DFT-PBEsol gives ScGaN2 (space group Cmmm) an elastic Debye temperature of 730.9 K.
DFT-r2SCAN predicts that MnFe (space group P4/mmm) has an elastic Debye temperature of 651.0 K.
DFT-PBEsol gives CuPt-ordered Ga2AsSb (space group R3m) an elastic Debye temperature of 283.2 K.
DFT-PBEsol predicts that ordered Hg0.25Zn0.75S0.5Se0.5 (space group Cmm2) has an elastic Debye temperature of 249.2 K.
DFT-PBEsol predicts that Au2Nb (space group I4/mmm) has an elastic Debye temperature of 238.6 K.
DFT-PBEsol predicts that Hf5Au (space group Cmmm) has an elastic Debye temperature of 192.8 K.
DFT-PBEsol gives Nb5Ni (space group Cmmm) an elastic Debye temperature of 337.8 K.
DFT-PBEsol gives YTi3 (space group Cmcm) an elastic Debye temperature of 347.3 K.
DFT-PBEsol gives NbTa2 (space group I4/mmm) an elastic Debye temperature of 269.3 K.
DFT-r2SCAN predicts that B11 AuTi (space group P4/nmm) has an elastic Debye temperature of 305.9 K.
DFT-PBEsol predicts that Al4InN3As2 (space group I-4m2) has an elastic Debye temperature of 416.8 K.
DFT-PBEsol gives tetragonal GeP an elastic Debye temperature of 446.7 K.
DFT-PBEsol predicts that In3P2As (space group Cm) has an elastic Debye temperature of 273.1 K.
DFT-PBEsol gives CdK2GeSe4 (space group I-42m) an elastic Debye temperature of 183.0 K.
DFT-PBEsol predicts that Sc3In3YN7 (space group R3m) has an elastic Debye temperature of 584.6 K.
DFT-HSE06 gives Ga2TiMg (space group P4/mmm) an elastic Debye temperature of 463.3 K.
DFT-PBEsol predicts that Al3Cu2ZnZr2Sc (space group Amm2) has an elastic Debye temperature of 449.6 K.
DFT-r2SCAN predicts that Mg2Cd5Te7 (space group Imm2) has an elastic Debye temperature of 168.6 K.
DFT (LDA) predicts that Cs3LiBr4 (space group Pm-3m) has an elastic Debye temperature of 132.3 K.
DFT-PBEsol gives SrPbCl4 (space group P4/mmm) an elastic Debye temperature of 196.5 K.
DFT (LDA) gives ordered As2Te2Se0.5S0.5 (space group P2/m) an elastic Debye temperature of 232.1 K.
DFT-PBEsol predicts that Cd3Be4S6Se (space group R3m) has an elastic Debye temperature of 349.9 K.
DFT-PBEsol gives ordered Mg0.25Cd0.25Zn0.5S (space group I-42m) an elastic Debye temperature of 302.4 K.
DFT-HSE06 gives GaSr2Ba (space group P4/mmm) an elastic Debye temperature of 157.6 K.